Simulation summary

Calculations on a Ga atom (with a share of the trapped electrons; neighbours O at 1.91, 1.93 and 2.02 Å; nearest metal Ga at 2.40 Å; 1.63 Å from the defect) at an O vacancy holding one H (charge -1; as H on metal; the missing O was bonded to 3 Ga; nearest metals Ga at 1.6 Å, Ga at 1.9 Å, Ga at 2.1 Å, Ga at 3.2 Å and Ga at 3.4 Å) in amorphous-phase Ga2O3 with HSE06 on r²SCAN geometries (remark: such values missed their lab check; a learned potential made the glass; metals trap two of the electrons; the sign means little, as η is near 1) yield a ⁷¹Ga quadrupole coupling C_Q (eQV_zz/h) of -33.4 MHz and an electric field gradient asymmetry parameter of 0.88.
With r2SCAN, we obtain for a Ga atom (bonded to 5 O at 1.84 to 2.09 Å) in a-InGaO (In:Ga = 1:5) (defect-free quenched configuration #4) (remark: such values missed their lab check; a learned potential made the glass) a ⁷¹Ga quadrupole coupling C_Q (eQV_zz/h) of 12.3 MHz and an electric field gradient asymmetry parameter of 0.55.